Calculations on Cd3Mg3S4Se2 (C2/m) with MACE-MPA-0+D3(BJ) (machine-learned potential) yield a formation energy per atom of -1.02 eV atom⁻¹.
Calculations on tetragonal Hg4SSe2Te (No. 121) with DFT (PBEsol) yield a formation energy per atom of -0.17 eV atom⁻¹.
With r2SCAN meta-GGA, we obtain for Ca2MoRuO6 (C2/m) a formation energy per atom of -2.33 eV atom⁻¹.
Calculations on monoclinic La2Mg5Zn3 (No. 5) with MACE-MPA-0 (machine-learned potential) yield a formation energy per atom of -0.10 eV atom⁻¹.
Calculations on rhombohedral InB4P3Sb2 (No. 160) with r2SCAN+rVV10 yield a formation energy per atom of 0.11 eV atom⁻¹.
With r2SCAN meta-GGA, we obtain for rhombohedral Mn4GaSi3 (No. 146) a formation energy per atom of -0.26 eV atom⁻¹.
With MS2, we obtain for thortveitite (scandium pyrosilicate) (No. 12) (remark: doubtful: it includes the strain energy of another functional's geometry) a formation energy per atom of -3.34 eV atom⁻¹.
With DFT (PBEsol), we obtain for monoclinic ZrTiMn2Co2 (No. 7) a formation energy per atom of -0.30 eV atom⁻¹.
Calculations on Ni2AgCu4 (Imm2) with PET-OMat-S (machine-learned potential) yield a formation energy per atom of 0.08 eV atom⁻¹.
Calculations on tetragonal SrNiHgGa2 (No. 123) with DFT (PBEsol) yield a formation energy per atom of -0.33 eV atom⁻¹.
Calculations on orthorhombic ReW3S4Se4 (No. 44) with PET-OMat-S (machine-learned potential) (remark: doubtful: it includes the strain energy of another functional's geometry) yield a formation energy per atom of -0.57 eV atom⁻¹.
Calculations on Hf4C3S (Cmmm) with MACE-MPA-0 (machine-learned potential) yield a formation energy per atom of -1.13 eV atom⁻¹.
With RPA@r2SCAN, we obtain for trigonal Ti6In2N (No. 164) a formation energy per atom of -0.59 eV atom⁻¹.
Calculations on rhombohedral HgInAsSe (No. 160) with DFT (PBEsol) yield a formation energy per atom of -0.22 eV atom⁻¹.
Calculations on TaSiC2 (Pmm2) with rev-vdW-DF2 yield a formation energy per atom of 0.45 eV atom⁻¹.
With PET-OMat-S (machine-learned potential), we obtain for FePt3Pd8 (P2/m) a formation energy per atom of -0.08 eV atom⁻¹.
With MACE-MPA-0 (machine-learned potential), we obtain for Rb2Ag2HfSe4 (C222) a formation energy per atom of -0.98 eV atom⁻¹.
Calculations on CoRh3Bi4P4 (P1) with AM05 (remark: doubtful: it includes the strain energy of another functional's geometry) yield a formation energy per atom of -0.36 eV atom⁻¹.
With WC, we obtain for Cu3AgCd2Si2S8 (C2) (remark: doubtful: it includes the strain energy of another functional's geometry) a formation energy per atom of -0.51 eV atom⁻¹.
With PET-MAD-S 1.6 (machine-learned potential), we obtain for orthorhombic NbRu4Al3 (No. 65) a formation energy per atom of -0.72 eV atom⁻¹.
Calculations on orthorhombic InAl4PAs4 (No. 44) with r2SCAN meta-GGA yield a formation energy per atom of -0.59 eV atom⁻¹.
With PET-OMAD-S (machine-learned potential), we obtain for monoclinic Y6ScGaN8 (No. 10) a formation energy per atom of -1.63 eV atom⁻¹.
Calculations on monoclinic C4H8N2S4 (No. 12) with rVV10 yield a formation energy per atom of -0.07 eV atom⁻¹.
Calculations on trigonal NbMo5N3 (No. 156) with r2SCAN meta-GGA yield a formation energy per atom of -0.39 eV atom⁻¹.